{"formula": "monoclinic Nb1 Pd1 S6 Ta1", "sg": "Cm, monoclinic", "case": "two-dimensional crystal, 1L nanosheet", "xc": "optB88-vdW", "D(E) averaged from about 0.2 eV below to about 0.2 eV above EF [states/eV per atom]": 0.167}
{"formula": "rhombohedral Ta1 W3(0001) slab", "sg": "R-3m, rhombohedral", "case": "4.6 Å thick film", "xc": "r²SCAN", "remark": "doubtful: it includes the strain energy of another functional's geometry", "E_surf [J m-2]": 3.65}
{"formula": "trigonal Nb1 S4 Ta1", "sg": "P-3m1, trigonal", "case": "S-site Br (site 1 of 4), 4.17% Br substitution", "xc": "PBE+D3(BJ)", "D(E) averaged from about 0.4 eV below to about 0.4 eV above EF [states/eV per atom]": 0.482}
{"formula": "orthorhombic Hf1 O4 Ti1(110) slab", "sg": "Pmc21, orthorhombic", "case": "10.7 Å thick film", "xc": "PBE", "ionization potential (IP) [eV]": 7.36}
{"formula": "monoclinic Ge1 Si3(100) slab", "sg": "P2/m, monoclinic", "case": "slab thickness 12.8 Å, H-passivated", "xc": "PBE", "ionization potential (IP) [eV]": 4.68}
{"formula": "orthorhombic Co1 Ge1 Ni1 Si1(110) slab", "sg": "Pmm2, orthorhombic", "case": "6.7 Å thick film", "xc": "PBEsol", "WF [eV]": 4.78}
{"formula": "tetragonal Ru2 Ta1 Ti1(110) slab", "sg": "P4/mmm, tetragonal", "case": "6.5 Å thick film", "xc": "PBEsol", "WF [eV]": 4.68}
{"formula": "orthorhombic Co2 Hf1 Si2 W1", "sg": "Pmc21, orthorhombic", "xc": "PET-OMat-S (machine-learned potential)", "Voigt–Reuss–Hill shear modulus [GPa]": 117.1, "polycrystalline Young's modulus (Hill) [GPa]": 297.1}
{"formula": "InGa3Se2S2", "sg": "P3m1", "case": "neutral S-on-Se antisite (site 1 of 2), 32-atom cell, from the pure elements", "xc": "PBE", "remark": "doubtful: it includes the strain energy of another functional's geometry", "ΔEf [eV]": -0.17}
{"formula": "cubic Mg2Sn(110) slab", "case": "7.1 Å thick film", "xc": "PBE+D3(BJ)", "remark": "doubtful", "D(E) averaged from about 0.2 eV below to about 0.2 eV above EF [states/eV per atom]": 0.229}
{"formula": "KCaCO3F", "sg": "P-6m2", "case": "(11-20) surface, 10.2 Å film", "xc": "PBEsol", "nearest-neighbor distance averaged over all atoms [angstrom]": 1.764, "slab thickness between the outermost nuclei [angstrom]": 9.642, "minimum atomic pair distance r_min [angstrom]": 1.265}
{"formula": "tetragonal Br1 Cl1 Na2", "sg": "P4/mmm, tetragonal", "case": "neutral Cl antisite on the Br site, 32-atom supercell, elemental reference states", "xc": "PET-OMat-S (machine-learned potential)", "ΔEf [eV]": -0.56}
{"formula": "Cd1 Se1", "case": "(10-10)-oriented film, thickness ≈ 15 Å", "xc": "RPBE", "electron affinity (EA) [eV]": 4.38}
{"formula": "ScSbSeSTe", "case": "sheet", "xc": "RPBE", "remark": "doubtful: it includes the strain energy of another functional's geometry", "heat of formation [eV per atom]": -0.83}
{"formula": "orthorhombic Ge1 Sn1", "sg": "Fmmm, orthorhombic", "case": "neutral missing Sn atom, +3% biaxial (001) strain, 36-atom supercell, Sn-rich conditions", "xc": "MACE-MPA-0 (machine-learned potential)", "ΔEf [eV]": 0.66}
{"formula": "hexagonal S2 W1", "sg": "P63/mmc, hexagonal", "case": "neutral missing S atom, calculated in a cell of 24 atoms", "xc": "HSE06", "remark": "doubtful: the step to a band edge, which was taken from another method's bands, may not hold here", "calculated largest gap near EF [eV]": 0.934, "calculated energy of the lowest unoccupied state relative to the highest occupied state [eV]": 0.934, "measured": "undoped S2 W1 (P63/mmc): band gap 1.35 eV (indirect)"}